DFT results

According to rVV10, a neutral missing S atom (VS) (site 7 of 10) in trigonal S$_{10}$Sn$_{2}$Ti$_{2}$Zr [P3m1, No. 156] (relative to the pure elements, supercell of 45 atoms) has a defect formation enthalpy ΔH$_{f}$ of 1.38 eV. According to HSE06, a neutral Pd-on-Ti antisite (site 3 of 3) in Ti5Pd3 [P4/mmm] (32-atom cell, Ti-rich) (remark: doubtful: it includes the strain energy of another functional's geometry) has a defect formation enthalpy ΔH$_{f}$ of 1.78 eV. At the r2SCAN level, neutral antisite Sr on the Ba sublattice (SrBa) in tetragonal BaSrZn$_{2}$ [P4/mmm, No. 123] (relative to the pure elements, supercell of 32 atoms) shows a defect formation enthalpy ΔH$_{f}$ of 0.01 eV. According to PBEsol, a neutral Cu vacancy (4-fold site) in CsCuBr3 [I4/mmm] (30-atom cell, from the pure elements) has a defect formation enthalpy ΔH$_{f}$ of 1.38 eV. According to PBEsol, a neutral Br-on-P antisite in Zn2PBr [I-42d] (32-atom cell, from the pure elements) has a defect formation enthalpy ΔH$_{f}$ of 2.37 eV. At the LDA level, a neutral Hf vacancy (next to 6 C) in Hf6ZrC3N4 [C2/m] (42-atom cell, from the pure elements) (remark: doubtful: it includes the strain energy of another functional's geometry) shows a defect formation enthalpy ΔH$_{f}$ of 9.34 eV. According to HSE06, a neutral missing Se atom (VSe) in triclinic GeIrSe [P$\bar{1}$, No. 2] (relative to the pure elements, supercell of 36 atoms) (remark: doubtful: it includes the strain energy of another functional's geometry) has a defect formation enthalpy ΔH$_{f}$ of 3.88 eV. At the SevenNet-0 (machine-learned potential) level, neutral antisite Cu on the Ru sublattice (CuRu) in orthorhombic CuO$_{4}$Ru [Pnc2, No. 30] (relative to the pure elements, supercell of 24 atoms) shows a defect formation enthalpy ΔH$_{f}$ of 2.95 eV. At the r2SCAN+D3(BJ)+SOC level, neutral antisite Ga on the In sublattice (GaIn) (site 2 of 3) in triclinic As$_{2}$GaIn$_{2}$P [P1, No. 1] (relative to the pure elements, supercell of 36 atoms) (remark: doubtful: it includes the strain energy of another functional's geometry) shows a defect formation enthalpy ΔH$_{f}$ of 0.02 eV. At the HSE06 level, a neutral Pt vacancy (3-fold site) in Ca3Pt4Si2 [C2/m] (27-atom cell, from the pure elements) (remark: doubtful: it includes the strain energy of another functional's geometry) shows a defect formation enthalpy ΔH$_{f}$ of 2.41 eV. According to PBEsol, a neutral missing O atom (VO) (5-fold site) in tetragonal Na$_{4}$NpO$_{5}$ [I4/m, No. 87] (relative to the pure elements, supercell of 30 atoms) has a defect formation enthalpy ΔH$_{f}$ of 4.79 eV. According to PBEsol, neutral antisite Fe on the Rh sublattice (FeRh) in cubic Fe$_{7}$Rh [Im$\bar{3}$m, No. 229] (32-atom simulation cell, Rh-rich chemical potentials) has a defect formation enthalpy ΔH$_{f}$ of -0.16 eV.